With DFT (PBE), we obtain for sodium thioantimonate(III) (R3c, rhombohedral) an incompressibility of 18 GPa. Calculations on Hf2NiN (Cmcm, orthorhombic) with DFT (r2SCAN) yield an incompressibility of 203 GPa. With a learned potential, which relaxed it where DFT didn't, we obtain for Fe4Ti3O12 (P1, triclinic) a volume V from ML-potential-only geometry optimization of 10.47 Å³/atom, a formation energy after relaxation with a machine-learned potential only of -2.398 eV atom⁻¹ and an energy above hull after MLIP-only relaxation of 72 meV per atom. Calculations on Mn2VF6 (P-31m, trigonal) with r2SCAN+U yield a maximum on-site magnetic moment of 4.27 Bohr magnetons, a magnetization of 0.72 T and a FM stabilisation energy against the most favourable competing order of -8 meV per magnetic atom.